DFT results

We ran rev-vdW-DF2//r²SCAN+rVV10 on OH adsorbed on 4H-SiC(0001), with one OH on each top Si atom (molecular adsorption, coverage 1.02 nm⁻²) (remark: not checked against measurements; a self-trapped state could be lower; the gap nearly closes, so it's sensitive to the cell and method; an idealized termination; at best metastable, as a reacted form is lower in r2SCAN+rVV10) and found that its adsorption energy (negative if bound) is -0.89 eV. We ran DFT-HSE06 on Hf₀.₂₅Zr₀.₇₅O₂:Sc (Pca2₁, 6.25% cation-site substitution, 1.56% of O sites vacant for charge balance) (fully relaxed (zero stress), one Zr₂₃Hf₇Sc₂O₆₃ SQS realization, single ferroelectric domain, Voigt axes 1 ∥ long lattice vector and 3 ∥ P counted from fluorite) (remark: not checked against measurements) and found that its piezoelectric constant d33 is -1.3 pm/V, its piezoelectric constant d31 is -3.6 pm/V, its piezoelectric constant d32 is -2.2 pm/V, its piezoelectric constant d15 is -3.5 pm/V, its piezoelectric constant d24 is 7.0 pm/V and its piezoelectric constant d33,f of a clamped film (along c) is -2.93 pm/V. When an O atom (of a hydroxyl; neighbours Zn at 1.96 Å (which has 4 O), Zn at 2.01 Å (4 O), In at 2.36 Å (5 O); H at 0.980 Å; 0.98 Å from the defect) at interstitial H (charge +1; as a hydroxyl; nearest metals Zn at 2.3 Å, Zn at 2.4 Å, Zn at 2.5 Å, Zn at 2.6 Å and In at 2.7 Å) in amorphous In-Ga-Zn-O (In:Ga:Zn = 1:1:4) is calculated with r²SCAN with a full core hole (remark: such values missed their lab check; a learned potential made the glass), the shift of the onset of the O K-edge absorption (relative to the same atom without the defect) is 2.39 eV and the shift of the centroid of the O K-edge absorption (relative to the same atom without the defect) is 0.83 eV. When a Ge atom (bonded to 4 Ge at 2.44 to 2.47 Å; 7.6 Å into the Ge from the interface) in a stack of Al₂O₃/Ge(001) interface is calculated with DFT-HSE06 (remark: one small model of the interface), the intrinsic-atomic-orbital (IAO) charge of Ge (ground state) is 0.00 e. When wurtzite GaN with Y on 33.3% of the cation sites ((0001) film at -1% biaxial strain, one quasi-random Ga32Y16N48 cell) is calculated with r²SCAN+rVV10 (remark: not checked against measurements), the electromechanical coupling kt² is 8.5 %. We ran r²SCAN+rVV10//rev-vdW-DF2 on a (011) slab of titanium monosilicide (TiSi) in Pnma (outer planes as cut: Si2/Si2/Ti2/Ti2 at depths of 0.0/0.6/1.4/2.1 Å, axes: 6.5 × 3.6 × 5.0 Å) (remark: not checked against measurements) and found that its surface energy (at mid-range chemical potentials) is 2.43 J/m2. When Cr/GaS monolayer with one upper-face S monovacancy (one Cr atom, no substrate) is calculated with r²SCAN+rVV10 (remark: not checked against measurements), the barrier to pass through the sheet from its deepest site is 3.26 eV. When a Ta dopant on a B site (Ta_B) in Al₇BN₈ in Cm (alloy with ordered site occupancies) is calculated with DD-RSH-CAM, the emission width at 300 K (hole capture at charge +1) is 0.68 eV.